Calculated properties

At the PET-OMATPES, in a cluster expansion on structures that the potential relaxed and DFT didn't level, Heusler Co2MnSi (Fm-3m) (pair: Co Mn) shows a proportion of antisites at 1000 K predicted by a cluster expansion of machine learning interatomic potential energies of 0.0 % and an ordering energy ΔE$_{ord}$ (CE trained on ML potential energies) of 228 meV per atom.
According to HSE06, AgBr$_4$Ga (#20) has a calculated min. direct gap of 4.13 eV.
At the r2SCAN+rVV10 level, ORa (#225) shows a volume per atom of 23 A^3/atom.
According to PBE, pyrite CuS$_2$ has a magnetic moment of 0.0 μB per atom.
At the r2SCAN level, AgAs$_2$Sm (#129) shows a heat of formation of -0.9 eV/atom.
At the r2SCAN level, BeGeSr (#129) shows a volume per atom of 21 A^3/atom.
According to HSEsol, Bi$_3$CsMg$_4$ (#123) has a heat of formation of -0.5 eV/atom.
According to G0W0 with the Bethe-Salpeter equation (from r2SCAN), CsTaCl6 (C2/c) has a calculated G0W0+BSE optical gap of 3.41 eV, a lowest zero-momentum exciton energy E$_X$ (G0W0/BSE) of 3.41 eV and a calculated electron–hole binding energy counted in the optical gap E$_{opt}$ of 1.99 eV.
At the r2SCAN+rVV10 level, I$_4$La$_2$Se (#12) shows a calculated density of 5.85 g cm⁻³, a formation energy ΔE$_{cp}$ relative to the most competing phases of 28 meV per atom and a cohesive energy of 4.31 eV/atom.
At the r2SCAN+U fit to orders, Monte Carlo level, FFe$_3$NiO$_5$ (#5) shows a T_N (fit to magnetic configurations) of 709 K.
According to PBEsol, NaLi2AlH6 (P-3) has a volume per atom of 10 A^3/atom.
At the PBE level, MnSiY (#129) shows a heat of formation of -0.6 eV/atom.
According to r2SCAN+rVV10, AlInPoTe$_4$ (#82) has a magnetic moment of 0.0 μB per atom.
At the r2SCAN level, EuPtSn (#62) shows a magnetic moment of 0.0 μB per atom.
According to r2SCAN, Al$_2$Be$_{18}$C$_{11}$Si (#164) has a heat of formation of -0.3 eV/atom.
At the r2SCAN+U level, Co$_2$NaO$_6$V (#8) shows a magnetic moment of 0.0 μB per atom.